formula	space group	case	theory	calculated band gap [eV]	experimental value
LiBiO3	R-3c	at 2 GPa	HSE06+D3(BJ)	1.80	LiBiO3 (Pccn) at ambient pressure: optical gap = 1.8 eV (diffuse reflectance)
TiSiC2	R3m	-	TPSS	1.27	-
HfO4Sn	Cmmm	-	DFT-PBE	2.42	-
MnNiZn2	P4/mmm	-	DFT-PBEsol	0.00	-
zinc metasilicate (ZnSiO3)	Ibam	+2.4% [001] uniaxial strain, lateral dimensions fixed	HSE06@PBE	5.12	-
HINaRb	P4mm	uniaxially strained by +1% along [001]	DFT-PBEsol	3.17	-
AlO6Y3	R-3	-	DFT (LDA)	4.46	-
BGaP2	P-4m2	-	GW (G0W0 from PBEsol)	1.08	-
Al2As3In	P3m1	-	GW (G0W0 from LDA)	0.92	-
Sr2AlNbO6	P4/mmm	-	HSE03	1.54	-
Bi4CdCuGa4	C222	at 4.5 GPa	DFT (LDA)	0.00	-
NaO4W2	Fd-3m	-	DFT-PBE	0.00	-